Calculated properties

crystal; space group; system; theory; formation energy per atom [eV per atom]; measured
orthorhombic intermetallic Mn2CoGa; Ama2, no. 40; -; DFT (r2SCAN); -0.18; -
tetragonal calcium manganese nitride (CaMn2N2); I4/mmm, no. 139; -; r2SCAN+rVV10; -0.65; -
hexagonal zirconium tantalum aluminum boride (ZrTaAlB6); P-6m2, no. 187; -; DFT (r2SCAN); -0.57; -
tetragonal Sr(ClO4)2; I-4, no. 82; -; DFT (r2SCAN); -0.69; Sr(ClO4)2 (phase not stated): formation enthalpy -772.8 kJ/mol (298 K)
KCdAs; P-6m2; -; HSEsol; -0.45; -
rhombohedral sodium lithium ruthenium oxide (NaLiRu2O6); R-3, no. 148; -; DFT (r2SCAN); -1.40; -
monoclinic K2Si2O5; Cm, no. 8; -; DFT (r2SCAN); -2.65; K2Si2O5 (monoclinic, Cc): formation enthalpy -2508.7 kJ/mol, or -2.889 eV/atom (298 K)
cubic manganese zinc indium carbide (Mn6ZnInC2); Fm-3m, no. 225; -; DFT (r2SCAN); -0.13; -
tetragonal magnesium titanium nickel antimonide (MgTiNi2Sb2); I-42d, no. 122; -; DFT (PBE); -0.55; -
CH3Br; Cmc21; -; r2SCAN+D4; -0.19; -
monoclinic KCr5Te6Se2; C2/m, no. 12; -; DFT (r2SCAN); -0.68; -
La4YS4Cl; C2/m; -; DFT (r2SCAN); -2.28; -
monoclinic barium antimonide (BaSb2); P2_1/m, no. 11; -; optB86b-vdW; -0.79; -
orthorhombic vanadium sulfide (VS); Pnma, no. 62; without spin polarization; r2SCAN+rVV10; -1.08; VS (B8, P63/mmc): formation enthalpy -188 kJ/mol (298 K)
orthorhombic sodium manganese vanadium oxide (NaMnVO4); Cmcm, no. 63; -; r2SCAN+U; -2.32; -
α-SrMnO3; P6_3/mmc, no. 194; -; DFT (r2SCAN); -2.63; -